Simulation summary

## ordered PbZr0.5Ti0.5O3 (space group P4mm, #99)
DFT (LDA) results
volume: 13 Å³/atom

## GeSiO4 (space group P-3m1)
DFT-PBE results
mean electron mass: 0.47 m_e

## ordered In0.125Ga0.625Al0.25N (space group I-4m2, #119), +0.5% equibiaxial strain in (001)
DFT-PBEsol results
lattice constant a: 6.438 Å
lattice constant c: 9.010 Å
density: 5.598 g/cm³
mean distance to the nearest neighbour: 1.928 Å
shortest distance from N to its first shell of neighbours: 1.884 Å
longest distance from N to its first shell of neighbours: 2.091 Å

## TiTa2NbO8 (space group Immm), +3% uniaxial strain along [100], other dimensions held
DFT-r2SCAN results
density of states within about 0.4 eV of the Fermi level: 0.595 states/eV per atom
energy relative to the unstrained cell: 9.920 meV/atom
uniaxial stress, positive in tension: 9.236 GPa

## GeSi2O6 (space group C222, #21), uniaxial ε_[001] = -2.25%, ε⊥ = 0
PBE+D3(BJ) results
energy relative to the unstrained cell: 3.731 meV/atom
uniaxial stress, positive in tension: -3.661 GPa

## β′-AgMg
DFT-PBEsol results
density of states within about 0.2 eV of the Fermi level: 0.278 states/eV per atom

## InGaP2 (space group P3m1), -1% uniaxial strain along [0001]
CHGNet 0.3.0 (machine-learned potential) results
energy relative to the unstrained cell: 0.362 meV/atom
uniaxial stress, positive in tension: -0.456 GPa

## Sn4Ni3 (space group C2/m, #12), -0.8% equibiaxial strain in (010)
DFT-PBEsol results
longest distance from Ni to its first shell of neighbours: 2.712 Å
strain normal to the (010) plane: 0.739 %

## beta-Si3N4, +2.4% [0001] uniaxial strain
HSE06@PBE results
calculated band gap: 5.2 eV
measured: unstrained Si3N4 (amorphous): band gap = 5.0 eV (298 K)

## Ge2SiC (space group Pmm2, #25)
DFT-r2SCAN results
remark: without LO-TO splitting
top optical phonon: 752 cm-1

## MgGe2ZrO5 (space group P3m1), +1.5% biaxial strain in the (0001) plane
r2SCAN+rVV10 results
remark: doubtful
mean electron mass: 0.69 m_e

## Sc4LuN5 (space group I4/m, #87)
DFT-PBEsol results
remark: doubtful
elastic constant C44: 164.9 GPa
Poisson's ratio (Hill average): 0.187
longitudinal speed of sound in a polycrystal: 8.314 km/s
transverse speed of sound in a polycrystal: 5.159 km/s
elastic Debye temperature: 749.9 K